DFT results

| Compound | Space group | System | Functional | Result |
|---|---|---|---|---|
| orthorhombic PbSi₄C | Imm2 | -2.4% uniaxial strain parallel to [010] | PBEsol | electronic density of states near the Fermi level (within about 0.2 eV) 0.281 states/eV per atom; energy relative to the unstrained structure 4.331 meV atom⁻¹; axial stress under uniaxial loading (tensile positive) -3.028 GPa |
| SnCd2SSe2 | P3m1 | - | LDA+SOC | electronic density of states near the Fermi level (within about 0.2 eV) 0.108 states/eV per atom |